Simulation summary

| Crystal | Space group | Case | Method | Remark | Result |
|---|---|---|---|---|---|
| CoNi3 | P4/mmm, no. 123 | - | DFT (PBEsol) | - | unit-cell edge length a 2.883 angstrom; c 5.063 angstrom; theoretical density 9.272 g/cm³; average nearest-neighbor distance 2.399 angstrom |
| In2GaAlS6 | P-6m2, no. 187 | external pressure of 1 GPa | DFT (PBEsol) | - | volume change -1.168 % |
| CoPd | P4/mmm | -1% biaxial strain in the (001) plane | MEAM (force field) | - | strain-induced change in total energy 4.680 meV atom⁻¹; mean biaxial stress (tension positive) -5.794 GPa |
| ZnSnSi2O7 | C2, no. 5 | - | MACE-MPA-0 (machine-learned potential) | - | lowest q = 0 optical phonon frequency ν_opt (minus sign if imaginary) 20.90 cm⁻¹ |
| InGa3Al2N6 | P3m1, no. 156 | - | DFT (PBEsol) | - | theoretical Eg^dir 0.882 eV |
| TiHfCN | P4/mmm, no. 123 | (001) plane strained biaxially by +2%, remaining dimensions unchanged | PET-MAD-S 1.6 (machine-learned potential) | without LO-TO splitting | highest-frequency Γ mode without LO–TO splitting 632 cm⁻¹ |
| rocksalt HfC | - | -3% isotropic strain within the (110) plane | PBE+SOC | - | theoretical band gap Eg 0.0 eV |
| Pb8SeTe7 | C2/m, no. 12 | uniaxial [010] strain of +1.6%, laterally clamped | PET-MAD-S 1.6 (machine-learned potential) | - | strain-induced change in total energy 1.774 meV atom⁻¹; uniaxial stress (+ tensile, − compressive) 1.010 GPa |